Simulation summary

compound  system  functional  remark  energy of the transition state relative to the gas-phase reactant [eV]
the reaction HCHO* → HCO* + H* on Rh(111) precovered with 1.9 (Cp) per nm²  1.57 nm² cell  optB88-vdW//rev-vdW-DF2  the same calculation in rev-vdW-DF2 missed its lab check on clean surfaces' barriers; any barrier to entering the layer is left out  -0.96